DFT results

revPBE run on hexagonal WMo2ReS8 (P-6m2) (remark: doubtful: it includes the strain energy of another functional's geometry) finished: formation energy = -0.59 eV atom⁻¹
MACE-MPA-0 (machine-learned potential) run on tetragonal ordered Sn0.5Ge0.5O (P4/nmm) (remark: doubtful: it includes the strain energy of another functional's geometry) finished: formation energy = -1.23 eV atom⁻¹
DFT (r2SCAN) run on Zr2TiSiO8 (Cmm2) (remark: doubtful: it includes the strain energy of another functional's geometry) finished: formation energy = -3.33 eV atom⁻¹
DFT-PBEsol run on trigonal LaBiSc2O6 (P3m1) (remark: doubtful: it includes the strain energy of another functional's geometry) finished: formation energy = -2.86 eV atom⁻¹
vdW-DF-cx run on orthorhombic PdAuSn8 (C222) (remark: doubtful: it includes the strain energy of another functional's geometry) finished: formation energy = -0.24 eV atom⁻¹
PET-OMAD-S (machine-learned potential) run on orthorhombic Al2B2N3Sb (Amm2) finished: formation energy = -0.24 eV atom⁻¹
PBE+D3(BJ) run on monoclinic LaVS4 (P2/m) finished: formation energy = -1.24 eV atom⁻¹
WC run on tetragonal TiAlN2 (P-4m2) finished: formation energy = -1.31 eV atom⁻¹
PET-MAD-S 1.6 (machine-learned potential) run on monoclinic ordered TiTa0.5Nb0.5N2 (P2/m) finished: formation energy = -1.55 eV atom⁻¹
MACE-MPA-0 (machine-learned potential) run on cubic AuZnGa (F-43m) finished: formation energy = -0.21 eV atom⁻¹
rev-vdW-DF2 run on MgSnO2 (P4mm) finished: formation energy = -1.95 eV atom⁻¹
DFT (r2SCAN) run on orthorhombic KEuPd5Ag5 (Cmm2) finished: formation energy = -0.22 eV atom⁻¹
DFT-PBEsol run on cubic ordered Hf0.25Zr0.75S2 (P-43m) finished: formation energy = -1.42 eV atom⁻¹
DFT-PBEsol run on tetragonal Ca2SnPI3 (P4/mmm) finished: formation energy = -1.14 eV atom⁻¹
rev-vdW-DF2 run on monoclinic ordered Sn0.25Ge0.75Se (Pm) finished: formation energy = -0.30 eV atom⁻¹
MACE-MPA-0 (machine-learned potential) run on Hf3ZrO8 (P1) finished: formation energy = -3.66 eV atom⁻¹
DFT (r2SCAN) run on rhombohedral ordered PbS0.5Se0.5 (R-3m) finished: formation energy = -0.70 eV atom⁻¹
DFT (LDA) run on hexagonal LaAg2 (P6/mmm) finished: formation energy = -0.27 eV atom⁻¹
SevenNet-l3i5 (machine-learned potential) run on SnSi4Ge5 (Cm) finished: formation energy = 0.03 eV atom⁻¹
DFT-PBE run on Sc5Ga2N7 (C2/m) finished: formation energy = -1.33 eV atom⁻¹
SevenNet-0 (machine-learned potential) run on trigonal NbSi2C3 (P3m1) finished: formation energy = -0.15 eV atom⁻¹
PET-OMat-S (machine-learned potential) run on orthorhombic NbNiSi2 (Pmm2) finished: formation energy = -0.33 eV atom⁻¹
DFT-PBE run on rhombohedral PtAgCu2 (R3m) (remark: doubtful: it includes the strain energy of another functional's geometry) finished: formation energy = 0.02 eV atom⁻¹
MACE-MPA-0 (machine-learned potential) run on rhombohedral Rh2Pt (R32) finished: formation energy = 0.05 eV atom⁻¹